According to DFT (r2SCAN), hafnium(IV) nitride (Hf3N4) [R-3m] has a distance to the next valence band of 1.21 eV.
According to r2SCAN+rVV10, C8H8Br2N2O3 [Cc] has a distance to the next valence band of 0.00 eV.
At the DFT (r2SCAN) level, BaCa2F6 [C2/m] shows a distance to the next valence band of 0.05 eV.
At the DFT (r2SCAN) level, Li2Ga2Se3S [C2] shows a distance to the next valence band of 0.14 eV.
According to r2SCAN+rVV10, LiAsF6·3H2O [P6_3mc] has a distance to the next valence band of 0.12 eV.
According to r2SCAN+U, ScInMo2O8 [P-3m1] has a distance to the next valence band of 1.06 eV.
According to DFT (r2SCAN), silicon dioxide (SiO2) [P6_322] has a distance to the next valence band of 0.00 eV.
According to DFT (r2SCAN), rubidium dihydrogen phosphite (RbH2PO3) [P2_1/c] has a distance to the next valence band of 0.00 eV.